DFT results

hexagonal Ir$_6$AgNi in #187 | DFT (PBEsol) | formation energy 0.34 eV per atom
monoclinic Ta$_2$MoVC$_4$ in #12 | DFT (PBEsol) | formation energy -0.43 eV per atom
monoclinic PtCoGeSi in #6 | PET-OMat-S (machine-learned potential) | formation energy -0.49 eV per atom
FeRhPtAl in Pmmm | optB88-vdW | formation energy -0.56 eV per atom
Zr3CN in R-3 | DFT (PBEsol) | formation energy -1.14 eV per atom
rhombohedral SbBiNAs in #160 | PBE+D3(BJ) | formation energy 0.39 eV per atom
tetragonal YSc$_2$InN$_4$ in #139 | revPBE (remark: doubtful: it includes the strain energy of another functional's geometry) | formation energy -1.08 eV per atom
TaWS4 in P-6m2 | DFT-LDA (remark: doubtful: it includes the strain energy of another functional's geometry) | formation energy -1.12 eV per atom
cubic Ag$_2$PtSn in #216 | DFT (PBEsol) | formation energy -0.15 eV per atom
tetragonal ordered Hf$_{0.25}$Zr$_{0.75}$S$_2$ in #121 | DFT (PBEsol) (remark: doubtful: it includes the strain energy of another functional's geometry) | formation energy -1.57 eV per atom
WSnTe4 in P3m1 | SevenNet-0 (machine-learned potential) (remark: doubtful: it includes the strain energy of another functional's geometry) | formation energy -0.09 eV per atom
cubic MnCoS in #216 | revTPSS | formation energy -0.03 eV per atom
tetragonal Ti$_2$AlCu in #99 | DFT (PBEsol) | formation energy -0.24 eV per atom
Sr2HfRuO6 in I4/m | DFT (PBEsol) | formation energy -2.69 eV per atom
monoclinic NbTi$_3$Si$_3$Ge in #6 | DFT (PBEsol) | formation energy -0.54 eV per atom
monoclinic MgCd$_2$Zn$_2$HgO$_6$ in #8 | DFT (PBEsol) | formation energy -1.30 eV per atom
orthorhombic RuVO$_4$ in #65 | DFT (PBE) | formation energy -1.69 eV per atom
Ba3ZrTi2O9 in Cmm2 | DFT (r2SCAN) | formation energy -3.52 eV per atom
NaCuInGaO4 in P3m1 | SevenNet-0 (machine-learned potential) | formation energy -1.34 eV per atom
rhombohedral IrCo$_2$NiSi$_8$ in #160 | DFT (PBE) | formation energy -0.45 eV per atom
CdGa2S4 in Fd-3m | PET-OMat-S (machine-learned potential) | formation energy -0.57 eV per atom
monoclinic ordered Mg$_{0.25}$Zn$_{0.75}$O in #8 | MACE-MPA-0 (machine-learned potential) | formation energy -1.87 eV per atom
orthorhombic AlWN$_2$ in #44 | PET-OMat-S (machine-learned potential) | formation energy -0.39 eV per atom
monoclinic ordered Si$_{0.75}$Sn$_{0.25}$ in #8 | DFT (r2SCAN) | formation energy 0.50 eV per atom
orthorhombic Ta$_2$O$_5$ in #65, initial space group Cmmm | MACE-MPA-0 (machine-learned potential) | formation energy -3.04 eV per atom; vs experiment: Ta2O5 (β, orthorhombic): formation enthalpy -2045.3 kJ/mol
cubic Y$_3$InN$_4$ in #221 | DFT-LDA | formation energy -1.50 eV per atom
cubic PbCaFeNbO$_6$ in #216 | DFT (PBE) | formation energy -2.05 eV per atom
anatase HfO$_2$ | DFT (PBE) | formation energy -3.58 eV per atom; vs experiment: HfO2 (phase not stated): formation enthalpy -266 kcal/mol (298 K)
orthorhombic BaCaNb$_2$O$_6$ in #44 | MACE-MPA-0 (machine-learned potential) | formation energy -2.87 eV per atom
rhombohedral CdZnSn$_2$O$_6$ in #146, ordered, space group R3, 50% unlike pairs | DFT (PBEsol) | formation energy -1.48 eV per atom
cubic Mg$_3$SnO in #221 | rSCAN (remark: doubtful: it includes the strain energy of another functional's geometry) | formation energy -1.17 eV per atom
tetragonal RuCuAg in #107 | PET-OMAD-S (machine-learned potential) | formation energy 0.38 eV per atom